First-principles data

[r2SCAN+rVV10] NaAlS₂ (R3̄m): smallest vertical gap to the next band up among states near the conduction band edge = 1.84 eV, effective electron mass m_n* in the direction of lowest mass = 0.34 m₀, electron effective mass in the heaviest direction = 0.88 m₀, energy of the lowest opposite-spin conduction state above the conduction band minimum = 0.00 eV, energy of the next band above the CBM at the same k-point, relative to the CBM = 2.00 eV, smallest separation ΔE_min to the next band for near-edge hole states = 0.00 eV
[DFT (r2SCAN)] TaSiS(001) surface (P4/nmm): surface energy = 0.06 J/m2
[DFT (r2SCAN)] AlHfTaN4 (P4122), (001) surface: surface energy = 1.62 J/m2
[HSEsol] Ba₈Bi₈AuCl₃₉ (P2): E_f = -1.68 eV per atom
[DFT (r2SCAN)] BaCoN (Pnma): E_f = -0.53 eV per atom
[HSEsol] KAg₁₅Cd₈Si₈Se₂₄S₈ (P1), no spin: average volume per atom = 24.3 A^3/atom
[hybrid DFT (HSE06)] Li₆Mg₆In₆Te₁₇Se (P1): calculated E_g^dir = 2.41 eV, calculated energy gap including spin-orbit interaction = 2.16 eV
[DFT (r2SCAN)] NiSn(100) surface (C2/m): non-dissociative H₂S adsorption energy with the r2SCAN functional = -0.47 eV